{"compound": "B2 WMo", "space_group": "Pm-3m", "system": "+1.5% biaxial strain in the (001) plane, other dimensions held", "method": "PBE+rVV10L", "density of states N(E) averaged over approximately EF ± 0.2 eV [states/eV per atom]": 0.533, "strain-induced change in total energy [meV/atom]": 14.35, "average in-plane stress (tensile positive) [GPa]": 9.506}
{"compound": "monoclinic As1 In2 P1", "space_group": "Cm, monoclinic", "system": "under uniaxial strain of +2% in the [100] direction", "method": "DFT (PBE)", "strain-induced change in total energy [meV/atom]": 2.564, "stress along the uniaxial loading direction (positive for tension) [GPa]": 1.487}